Computed values

Compound; Symmetry; Method; Result; expt.
ScAlN2; Pna21, no. 33; r2SCAN meta-GGA; "density ρ 3.43 g/cm3; decomposition energy (negative if stable) 176 meV per atom; cohesive energy 6.03 eV atom⁻¹"; -
ScTiBe2Ge2; P-3m1, no. 164; r2SCAN meta-GGA; "density ρ 4.93 g/cm3; decomposition energy (negative if stable) 25 meV per atom; cohesive energy 4.56 eV atom⁻¹; N(EF) 0.38 per eV per atom"; -
Sc2TaCo3; Cmmm; r2SCAN meta-GGA; "density ρ 8.18 g/cm3; decomposition energy (negative if stable) -10 meV per atom; cohesive energy 5.33 eV atom⁻¹; N(EF) 0.33 per eV per atom"; -
LiBaF3; Pm-3m; r2SCAN meta-GGA; "density ρ 5.29 g/cm3; decomposition energy (negative if stable) -18 meV per atom; cohesive energy 5.05 eV atom⁻¹"; density = 5.2 g/cm³
Hg2BeTe3; Imm2; r2SCAN meta-GGA; "density ρ 7.19 g/cm3; decomposition energy (negative if stable) 31 meV per atom; cohesive energy 2.18 eV atom⁻¹"; -
SrCu2SnGeTe4; Cm; r²SCAN+rVV10; "density ρ 5.91 g/cm3; decomposition energy (negative if stable) 113 meV per atom; cohesive energy 3.52 eV atom⁻¹"; -
TiCuSiTe; P4/nmm, no. 129; r2SCAN meta-GGA; "density ρ 6.44 g/cm3; decomposition energy (negative if stable) 247 meV per atom; cohesive energy 4.17 eV atom⁻¹; N(EF) 0.64 per eV per atom"; -
Sr2Fe2O5; Pbam; r2SCAN meta-GGA; "density ρ 5.28 g/cm3; decomposition energy (negative if stable) -5 meV per atom; cohesive energy 5.39 eV atom⁻¹"; -